DFT results

formula & symmetry & case & experiment & theory & remark & hole mass (harmonic mean over directions) [m_e] \\
\hline
BaHf₂O₆Sr & Imm2 & [100]–[010] shear strain: +2.25% & - & MS2 & doubtful & 2.123 \\
BiIO₂Sr & Cmcm & - & - & PBEsol & - & 1.714 \\
KO₃Ta & Pm-3m & under biaxial strain of +2.4% in the (111) plane, other dimensions fixed & - & PBE & doubtful & 1.509 \\
O₃Y₂ & P-42₁c & +2.4% isotropic strain within the (110) plane & - & PBEsol & doubtful & 2.730 \\
LiO₆RbTa₂ & R32 & - & - & PBEsol & - & 1.884 \\
O₂Ti-II & - & uniaxial strain ε = +1% along [001] & unstrained O2Ti (anatase, I41/amd): hole mass 0.8 m_e (298 K) & MS2 & - & 1.427 \\
HgTe & P3221 & - & HgTe (F-43m): hole mass 0.5 m_e (density-of-states) & PBEsol & doubtful & 2.706 \\
AlP₂Sc & P3m1 & - & - & PBE & - & 2.299 \\
MgZn6O7 & Imm2 & +3% biaxial strain in the (001) plane, other dimensions held & - & r²SCAN+D4 & - & 0.627 \\
C₂CaK₂O₆ & R-3m & +3% isotropic strain within the (0001) plane & - & PBE+D4 & doubtful & 2.510 \\
As₂GaIn₂P & Cm & - & - & PBE & doubtful: the gap is so narrow that the bands may be inverted & 0.048 \\
CdTe & P6₃mc & - & CdTe (F-43m): hole mass 0.72 m_e & PBEsol & - & 0.143 \\
Ge3Si3N8 & Cc & - & - & PBE & - & 1.452 \\
LaYAl2O6 & Imm2 & - & - & PBE & doubtful & 1.035 \\
K₃NaO₆Te₂ & P-3 & - & - & PBE+D3(BJ) & - & 1.914 \\
GeO₈Si₃ & P2/m & -1% isotropic strain within the (001) plane & - & GLLB-SC & - & 1.513 \\